Calculated properties

When a (0 0 1)-oriented surface of Rb2SrSnTe4 in I-42m, #121 (11.9 Å thick film) is calculated with HSE12s, the calculated band gap is 1.57 eV.
When a neutral vacant platinum site (VPt) (site 2 of 5) in Pt5SSe8Te in P3m1, #156 (pure-element reservoirs, 45-atom supercell) is calculated with r2SCAN+D3(BJ), the formation energy is 3.18 eV.
When Na2LaSbTe4 in P2/m, #10 is calculated with PET-OMAD-S (machine-learned potential), the shear modulus (Hill average) is 13.51 GPa, the Young's modulus (Hill average) is 35.37 GPa, the Poisson's ratio (Hill average) is 0.309, the longitudinal speed of sound in a polycrystal is 3.056 km/s, the transverse speed of sound in a polycrystal is 1.607 km/s and the elastic Debye temperature is 167.8 K.
When a gold-for-copper substitution (AuCu) in ordered CuGa0.5Al1.5 in P-4m2, #115 (1/8 substitution) is calculated with r2SCAN meta-GGA, the density of states within about 0.4 eV of the Fermi level is 0.267 states/eV per atom.
We ran SCAN on CdRh2O4 in I4_1/amd, #141 and found that its calculated widest gap near the Fermi level is 1.429 eV and its calculated gap between filled and empty levels is 1.429 eV.
When Hf2ZrNbN4 in R-3m, #166 is calculated with r2SCAN meta-GGA, the density of states within about 0.2 eV of the Fermi level is 0.333 states/eV per atom.
When a (0 0 1)-oriented surface of Al2V2O7 in C2/c, #15 (4.8 Å thick film) is calculated with HSE06 hybrid DFT, the magnetic moment is 0.18 μB per atom.
We ran rev-vdW-DF2 on TaRh2 in Cmmm, #65 (remark: doubtful: it includes the strain energy of another functional's geometry) and found that its formation energy is -0.60 eV per atom.